Simulation summary

| formula | case | functional | remark | result |
|---|---|---|---|---|
| pristine NiAl(110) | ordered monolayer of the thiol C10H5F17S (R-SH → RS* + ½ H2, R = 1H,1H,2H,2H-perfluorodecyl), grafting density 2.89 molecules/nm², 1 per simulation cell | BEEF-vdW on rev-vdW-DF2 geometries | not checked against measurements | reaction energy per molecule relative to the uncoated surface and gas-phase molecules (negative = favorable) -1.56 eV; work function of the unfunctionalized surface 4.91 eV |
| clean hexagonal La2O3(0001) slab | ordered monolayer of the carboxylic acid C19H38O2 (R-COOH → RCOO* + H*, R = octadecyl, H* on a surface anion), grafting density 4.99 molecules/nm², 2 per simulation cell | BEEF-vdW on rev-vdW-DF2 geometries | not checked against measurements; includes a rearrangement of the surface | reaction energy per molecule relative to the uncoated surface and gas-phase molecules (negative = favorable) -1.45 eV |
| unmodified ZrO2(-111) in the monoclinic phase | ordered monolayer of the phosphonic acid C11H23O3P (R-PO(OH)2 → RPO3H* + H*, R = undec-10-enyl, H* on a surface anion), grafting density 2.25 molecules/nm², 1 per simulation cell | optB88-vdW on rev-vdW-DF2 geometries | not checked against measurements; protons moved, so the layer isn't quite the equation's product | reaction energy per molecule relative to the uncoated surface and gas-phase molecules (negative = favorable) -4.51 eV |
| pristine RuAl(110) | ordered monolayer of the carboxylic acid C12H22O2 (R-COOH → RCOO* + ½ H2, R = undec-10-enyl), grafting density 3.19 molecules/nm², 2 per simulation cell | r²SCAN+rVV10 on rev-vdW-DF2 geometries | not checked against measurements; r2SCAN+rVV10's magnetism here may be an artefact | reaction energy per molecule relative to the uncoated surface and gas-phase molecules (negative = favorable) -2.14 eV; work function of the unfunctionalized surface 4.81 eV |
| bare tetragonal SrTiO3(001), TiO2-ended | ordered monolayer of the amine C18H39N (R-NH2 → RNH2*, R = octadecyl), grafting density 3.3 molecules/nm², 1 per simulation cell | optB88-vdW on rev-vdW-DF2 geometries | not checked against measurements | reaction energy per molecule relative to the uncoated surface and gas-phase molecules (negative = favorable) -3.30 eV |
| clean Mo(110) | ordered monolayer of the sulfonic acid C6H6O3S (R-SO3H → RSO3* + ½ H2, R = phenyl), grafting density 3.58 molecules/nm², 1 per simulation cell | optB88-vdW on rev-vdW-DF2 geometries | not checked against measurements | reaction energy per molecule relative to the uncoated surface and gas-phase molecules (negative = favorable) -2.95 eV |
| uncovered (110) surface of SnO2 with the rutile structure | ordered monolayer of the thiol C7H8S (R-SH → RS* + H*, R = benzyl, H* on a surface anion), grafting density 4.66 molecules/nm², 2 per simulation cell | BEEF-vdW on rev-vdW-DF2 geometries | not checked against measurements; sensitive to the slab's thickness | reaction energy per molecule relative to the uncoated surface and gas-phase molecules (negative = favorable) -1.08 eV |
| clean Al(111) | ordered monolayer of the carboxylic acid C3H6O2 (R-COOH → RCOO* + ½ H2, R = ethyl), grafting density 3.63 molecules/nm², 1 per simulation cell | rev-vdW-DF2 | not checked against measurements; a thicker slab binds a little more weakly | reaction energy per molecule relative to the uncoated surface and gas-phase molecules (negative = favorable) -1.89 eV; area-normalized reaction energy with respect to the uncoated substrate and the vapor (negative values favorable) -6.9 eV/nm² |
| clean Pt(111) | ordered monolayer of the thiol C12H23F3S (R-SH → RS* + ½ H2, R = 12,12,12-trifluorododecyl), grafting density 4.28 molecules/nm², 2 per simulation cell | rev-vdW-DF2 | not checked against measurements | reaction energy per molecule relative to the uncoated surface and gas-phase molecules (negative = favorable) -2.53 eV; area-normalized reaction energy with respect to the uncoated substrate and the vapor (negative values favorable) -10.8 eV/nm²; work function of the unfunctionalized surface 5.99 eV |
| β-Si3N4(0001) substrate with 6.0 OH sites/nm² and 6.0 NH sites/nm² | ordered monolayer of the silanetriol C7H10O3Si (O-H* + R-Si(OH)3 → O-Si(OH)2R* + H2O, R = benzyl), grafting density 4 molecules/nm², 2 per simulation cell | optB88-vdW on rev-vdW-DF2 geometries | not checked against measurements; the silanes aren't cross-linked; the uncoated surface has a lower, rebuilt form | reaction energy per molecule relative to the uncoated surface and gas-phase molecules (negative = favorable) -1.08 eV |
| pristine AlN(10-10) | ordered monolayer of the amine C6H7N (R-NH2 → RNH2*, R = phenyl), grafting density 2.59 molecules/nm², 2 per simulation cell | r²SCAN+rVV10 on rev-vdW-DF2 geometries | not checked against measurements; protons moved, so the layer isn't quite the equation's product | reaction energy per molecule relative to the uncoated surface and gas-phase molecules (negative = favorable) -3.37 eV |
| pristine ZrN(100) | ordered monolayer of the phosphonic acid C4H11O3P (R-PO(OH)2 → RPO3H* + ½ H2, R = butyl), grafting density 4.77 molecules/nm², 1 per simulation cell | rev-vdW-DF2 | not checked against measurements | reaction energy per molecule relative to the uncoated surface and gas-phase molecules (negative = favorable) -4.12 eV; area-normalized reaction energy with respect to the uncoated substrate and the vapor (negative values favorable) -19.7 eV/nm²; work function of the unfunctionalized surface 2.73 eV |
| clean Ni(111) | ordered monolayer of the phosphonic acid C11H25O4P (R-PO(OH)2 → RPO3H* + ½ H2, R = 11-hydroxyundecyl), grafting density 3.85 molecules/nm², 1 per simulation cell | r²SCAN+rVV10 on rev-vdW-DF2 geometries | not checked against measurements | reaction energy per molecule relative to the uncoated surface and gas-phase molecules (negative = favorable) -2.83 eV; work function of the unfunctionalized surface 5.00 eV |
| clean Ru(0001) | ordered monolayer of the phosphonic acid C18H39O3P (R-PO(OH)2 → RPO3* + H2, R = octadecyl), grafting density 3.97 molecules/nm², 1 per simulation cell | BEEF-vdW on rev-vdW-DF2 geometries | not checked against measurements | reaction energy per molecule relative to the uncoated surface and gas-phase molecules (negative = favorable) -2.60 eV; work function of the unfunctionalized surface 5.23 eV |
| pristine RuO2(110) | ordered monolayer of the phosphonic acid C18H39O3P (R-PO(OH)2 → RPO3H* + H*, R = octadecyl, H* on a surface anion), grafting density 5.1 molecules/nm², 2 per simulation cell | rev-vdW-DF2 | not checked against measurements; r2SCAN+rVV10's magnetism here may be an artefact; not every molecule is bonded to the surface; protons moved, so the layer isn't quite the equation's product; without spin, though the layer may be magnetic | reaction energy per molecule relative to the uncoated surface and gas-phase molecules (negative = favorable) -3.79 eV; area-normalized reaction energy with respect to the uncoated substrate and the vapor (negative values favorable) -19.3 eV/nm² |
| clean Ir(111) | ordered monolayer of the alkyne C20H38 (R-C≡CH → RCC* + ½ H2, R = octadecyl), grafting density 3.93 molecules/nm², 1 per simulation cell | rev-vdW-DF2 | not checked against measurements; a thicker slab probably binds a little more strongly | reaction energy per molecule relative to the uncoated surface and gas-phase molecules (negative = favorable) -3.21 eV; area-normalized reaction energy with respect to the uncoated substrate and the vapor (negative values favorable) -12.6 eV/nm² |
| Si(110):H (1 H per topmost Si) | ordered monolayer of the alkene C14H28 (Si-H* + R-CH=CH2 → Si-CH2CH2R*, R = dodecyl), grafting density 4.79 molecules/nm², 2 per simulation cell | rev-vdW-DF2 | not checked against measurements | reaction energy per molecule relative to the uncoated surface and gas-phase molecules (negative = favorable) -2.27 eV; area-normalized reaction energy with respect to the uncoated substrate and the vapor (negative values favorable) -10.9 eV/nm² |
| pristine TiN(100) | ordered monolayer of the sulfonic acid C8H18O3S (R-SO3H → RSO3* + ½ H2, R = octyl), grafting density 4.48 molecules/nm², 2 per simulation cell | optB88-vdW on rev-vdW-DF2 geometries | not checked against measurements | reaction energy per molecule relative to the uncoated surface and gas-phase molecules (negative = favorable) -3.69 eV |
| pristine GaN(10-10) | ordered monolayer of the phosphonic acid C8H19O3P (R-PO(OH)2 → RPO3H* + H*, R = octyl, H* on a surface anion), grafting density 3.04 molecules/nm², 1 per simulation cell | BEEF-vdW on rev-vdW-DF2 geometries | not checked against measurements; protons moved, so the layer isn't quite the equation's product | reaction energy per molecule relative to the uncoated surface and gas-phase molecules (negative = favorable) -5.28 eV |
| clean Cu(100) | ordered monolayer of the alcohol C8H18O (R-OH → RO* + ½ H2, R = octyl), grafting density 5.26 molecules/nm², 2 per simulation cell | optB88-vdW on rev-vdW-DF2 geometries | not checked against measurements | reaction energy per molecule relative to the uncoated surface and gas-phase molecules (negative = favorable) -1.36 eV |
| uncovered (110) surface of GeO2 with the rutile structure | ordered monolayer of the amine C8H19N (R-NH2 → RNH2*, R = octyl), grafting density 2.8 molecules/nm², 1 per simulation cell | BEEF-vdW on rev-vdW-DF2 geometries | not checked against measurements; sensitive to the slab's thickness | reaction energy per molecule relative to the uncoated surface and gas-phase molecules (negative = favorable) -1.85 eV |
| alpha-phase Al2O3 with a clean exposed (0001) plane | ordered monolayer of the carboxylic acid C7H5F9O2 (R-COOH → RCOO* + H*, R = 1H,1H,2H,2H-perfluorohexyl, H* on a surface anion), grafting density 2.04 molecules/nm², 2 per simulation cell | optB88-vdW on rev-vdW-DF2 geometries | not checked against measurements; includes a rearrangement of the surface; a surface atom has sunk, which raises the work function, and another form may be as low | reaction energy per molecule relative to the uncoated surface and gas-phase molecules (negative = favorable) -3.27 eV |
| bare rutile TiO2(110) | ordered monolayer of the alcohol C12H26O (R-OH → RO* + H*, R = dodecyl, H* on a surface anion), 2.61 molecules per nm², 1 per cell | optB88-vdW on rev-vdW-DF2 geometries | not checked against measurements; sensitive to the slab's thickness | reaction energy per molecule relative to the uncoated surface and gas-phase molecules (negative = favorable) -2.51 eV |
| clean Ti(0001) | ordered monolayer of the thiol C10H5F17S (R-SH → RS* + ½ H2, R = 1H,1H,2H,2H-perfluorodecyl), grafting density 2.25 molecules/nm², 1 per simulation cell | optB88-vdW on rev-vdW-DF2 geometries | not checked against measurements; r2SCAN+rVV10's magnetism here may be an artefact; without spin, though the layer may be magnetic | reaction energy per molecule relative to the uncoated surface and gas-phase molecules (negative = favorable) -4.05 eV |
| unpassivated θ-TaN(0001), Ta-terminated | ordered monolayer of the amine C6H7N (R-NH2 → RNH2*, R = phenyl), grafting density 3.84 molecules/nm², 2 per simulation cell | BEEF-vdW on rev-vdW-DF2 geometries | not checked against measurements; the uncoated surface has a lower, rebuilt form; a ring has leant over, and binds through its carbons | reaction energy per molecule relative to the uncoated surface and gas-phase molecules (negative = favorable) -1.50 eV |
| bare WC(0001), ending in W | ordered monolayer of the phosphonic acid C4H11O3P (R-PO(OH)2 → RPO3H* + ½ H2, R = butyl), grafting density 3.42 molecules/nm², 1 per simulation cell | r²SCAN+rVV10 on rev-vdW-DF2 geometries | not checked against measurements | reaction energy per molecule relative to the uncoated surface and gas-phase molecules (negative = favorable) -2.90 eV; work function of the unfunctionalized surface 5.14 eV |
| bare β-Ga2O3(010) | ordered monolayer of the carboxylic acid C19H38O2 (R-COOH → RCOO* + H*, R = octadecyl, H* on a surface anion), 2.91 molecules per nm², 2 per cell | BEEF-vdW on rev-vdW-DF2 geometries | not checked against measurements; the uncoated surface has a lower, rebuilt form | reaction energy per molecule relative to the uncoated surface and gas-phase molecules (negative = favorable) -3.42 eV |
| clean Ag(111) | ordered monolayer of the sulfonic acid C10H5F17O3S (R-SO3H → RSO3* + ½ H2, R = 1H,1H,2H,2H-perfluorodecyl), grafting density 3.47 molecules/nm², 1 per simulation cell | optB88-vdW on rev-vdW-DF2 geometries | not checked against measurements | reaction energy per molecule relative to the uncoated surface and gas-phase molecules (negative = favorable) -2.20 eV |
| clean Pd(111) | ordered monolayer of the phosphonic acid C4H11O3P (R-PO(OH)2 → RPO3H* + ½ H2, R = butyl), grafting density 5.09 molecules/nm², 1 per simulation cell | optB88-vdW on rev-vdW-DF2 geometries | not checked against measurements; r2SCAN+rVV10's magnetism here may be an artefact | reaction energy per molecule relative to the uncoated surface and gas-phase molecules (negative = favorable) -1.36 eV |
| α-quartz SiO2(10-10) with 7.6 vicinal silanols per nm² | ordered monolayer of the aminosilane C10H17NSi (O-H* + R-SiMe2(NMe2) → O-SiMe2R* + HNMe2, R = phenyl), grafting density 2.55 molecules/nm², 2 per simulation cell | BEEF-vdW on rev-vdW-DF2 geometries | not checked against measurements | reaction energy per molecule relative to the uncoated surface and gas-phase molecules (negative = favorable) -0.67 eV |
| uncovered (10-10) surface of hexagonal wurtzite-type ZnO | ordered monolayer of the alcohol C18H38O (R-OH → RO* + H*, R = octadecyl, H* on a surface anion), grafting density 4.47 molecules/nm², 3 per simulation cell | r²SCAN+rVV10 on rev-vdW-DF2 geometries | not checked against measurements; protons moved, so the layer isn't quite the equation's product | reaction energy per molecule relative to the uncoated surface and gas-phase molecules (negative = favorable) -3.00 eV |
| bare CoSi2(111), ending in a Si-Co-Si trilayer | ordered monolayer of the thiol C8H18S (R-SH → RS* + ½ H2, R = octyl), grafting density 5.47 molecules/nm², 2 per simulation cell | optB88-vdW on rev-vdW-DF2 geometries | not checked against measurements | reaction energy per molecule relative to the uncoated surface and gas-phase molecules (negative = favorable) -1.37 eV |